Simulation summary

SrBiO2(NO3) (space group Cmcm) by r2SCAN meta-GGA → total magnetic moment per atom 0.00 μB/atom
Al2CaO7Sb2 (space group No. 155) by r2SCAN+rVV10 → total magnetic moment per atom 0.00 μB/atom
orthorhombic InS by HSEsol → total magnetic moment per atom 0.00 μB/atom
Br3H4NSn (space group No. 62) by r2SCAN+rVV10 → total magnetic moment per atom 0.00 μB/atom